Calculated properties

heavily doped InGaZnO4 (R3m) in which 1.4×10²¹ rhenium atoms per cm³ replace 11.1% of the indium atoms, crystal with Ga and Zn in separate layers, periodic array of neutral dopants, at the undoped r2SCAN lattice, no spin-orbit coupling by HSE06 on r2SCAN geometries (remark: not checked against measurements) -> EF − EC (undoped host with the same number of electrons in jellium) 1.374 eV
F_O-doped MgZnO2 (Pmc2_1, 1.56% of O sites, 6.6×10^20 cm^-3), ordered alloy, periodic array of neutral dopants, site beside 2 Mg and 2 Zn, at the undoped r2SCAN lattice, site symmetry m, no spin-orbit coupling by TASK on r2SCAN geometries (remark: not checked against measurements; another form is close in energy, and other methods may prefer it) -> EF − EC (undoped host with the same number of electrons in jellium) 0.691 eV
Sn-doped GaP (F-43m, 7.7×10²⁰ cm⁻³, 3.12% of Ga sites substituted), periodic array of neutral dopants, at the undoped r2SCAN lattice, no spin-orbit coupling by TASK on r2SCAN geometries (remark: not checked against measurements; the sampled k-points may miss some valleys) -> EF − E_CBM 0.211 eV
3C-SiC (F-43m) with Se on 3.12% of the C sites (1.5×10²¹ cm⁻³), periodic array of neutral dopants, at the undoped r2SCAN lattice, no spin-orbit coupling by DFT-r2SCAN (remark: not checked against measurements) -> EF − EC (undoped host with the same number of electrons in jellium) 0.963 eV